Simulation summary

Formula  Symmetry  experiment  Theory  Result
tetragonal PtNiCo8Pd2Cu4  I4/mmm, tetragonal  -  r²SCAN  theoretical density 10.35 g cm⁻³; average nearest-neighbour interatomic distance 2.473 Å; lattice parameter a 5.000 Å; c 15.30 Å; average bond length from Ni to its 12 closest atoms 2.531 Å; average bond length from Pt to its 12 closest atoms 2.566 Å
orthorhombic ZnAl5Y4  Amm2, orthorhombic  -  r²SCAN  theoretical density 4.135 g cm⁻³; average nearest-neighbour interatomic distance 2.800 Å; lattice parameter a 4.471 Å; unit cell dimension b 3.674 Å; c 27.18 Å; average bond length from Al to its 2 closest atoms 2.613 Å
trigonal ordered HfTe1.75S0.25  P3m1, trigonal  -  r2SCAN+D3(BJ)  theoretical density 7.547 g cm⁻³; average nearest-neighbour interatomic distance 2.766 Å; lattice parameter a 7.850 Å; c 6.757 Å; average bond length from S to its 3 closest atoms 2.542 Å; average bond length from Te to its 3 closest atoms 2.881 Å
A15 W3Si  -  density = 16.2 g/cm³ (X-ray), a = 4.91 Å (A15)  r²SCAN  theoretical density 16.23 g cm⁻³; average nearest-neighbour interatomic distance 2.529 Å; lattice parameter a 4.913 Å; average bond length from W to its 14 closest atoms 2.855 Å